Simulation summary

[r²SCAN+rVV10] orthorhombic Ag₂LiIBr₂ (Cmc2₁): Vzz(Li) = -0.055 ×10²¹ V/m², asymmetry parameter of the electric field gradient at Li = 0.63, unsigned quadrupole coupling constant (QCC) of Li = 0.053 MHz, highest NQR transition frequency for Li = 0.028 MHz, Vzz(Ag) = -1.95 ×10²¹ V/m², asymmetry parameter of the electric field gradient at Ag = 0.21
[r²SCAN+rVV10] CH6CaCl3N3 (Pnma): Vzz(Ca) = -1.30 ×10²¹ V/m², asymmetry parameter of the electric field gradient at Ca = 0.04, unsigned quadrupole coupling constant (QCC) of Ca = 1.28 MHz, highest NQR transition frequency for Ca = 0.275 MHz, Vzz(C) = 2.70 ×10²¹ V/m², asymmetry parameter of the electric field gradient at C = 0.02
[r²SCAN] Eu3RuO7 (Cmcm): Vzz(Ru) = 6.38 ×10²¹ V/m², asymmetry parameter of the electric field gradient at Ru = 0.01, unsigned quadrupole coupling constant (QCC) of Ru = 70.9 MHz, highest NQR transition frequency for Ru = 21.3 MHz
[r²SCAN] rhombohedral Ag₂MgBa (R3m): Vzz(Ba) = -4.97 ×10²¹ V/m², asymmetry parameter of the electric field gradient at Ba = 0.00, unsigned quadrupole coupling constant (QCC) of Ba = 28.4 MHz, highest NQR transition frequency for Ba = 14.2 MHz, Vzz(Mg) = 2.23 ×10²¹ V/m², asymmetry parameter of the electric field gradient at Mg = 0.00
[r²SCAN] orthorhombic CoTiP (Pnma): Vzz(Ti) = -2.26 ×10²¹ V/m², asymmetry parameter of the electric field gradient at Ti = 0.03, unsigned quadrupole coupling constant (QCC) of Ti = 13.5 MHz, highest NQR transition frequency for Ti = 2.89 MHz, Vzz(Co) = 1.43 ×10²¹ V/m², asymmetry parameter of the electric field gradient at Co = 0.71
[r²SCAN] orthorhombic Al₃PdY (Pnma): Vzz(Y) = 4.24 ×10²¹ V/m², asymmetry parameter of the electric field gradient at Y = 0.77, Vzz(Pd) = 2.10 ×10²¹ V/m², asymmetry parameter of the electric field gradient at Pd = 0.77, unsigned quadrupole coupling constant (QCC) of Pd = 33.5 MHz, highest NQR transition frequency for Pd = 9.22 MHz
[r²SCAN] tetragonal InBa (I4/mmm): Vzz(In) = 0.50 ×10²¹ V/m², asymmetry parameter of the electric field gradient at In = 0.32, unsigned quadrupole coupling constant (QCC) of In = 9.28 MHz, highest NQR transition frequency for In = 1.53 MHz
[r²SCAN] monoclinic Y₉LaSi₈ (P2₁): Vzz(La) = 9.52 ×10²¹ V/m², asymmetry parameter of the electric field gradient at La = 0.13, unsigned quadrupole coupling constant (QCC) of La = 47.4 MHz, highest NQR transition frequency for La = 10.1 MHz